When the point defect Ti_C in 3C-carborundum (1E20 defects/cm3 of charge +2, Ti shifted off its lattice site (interstitial-like, adjacent vacancy), phonon scattering by carriers not included) is calculated with r²SCAN + T-matrix and Boltzmann transport (remark: this method missed its lab check on dopants that give free carriers; the defect's scattering is probably a little low; may not be converged in the phonon mesh), the lattice thermal conductivity at 200 K is 281 W/(m K), the lattice thermal conductivity at 400 K is 152 W/(m K) and the lattice thermal conductivity at 600 K is 110 W/(m K).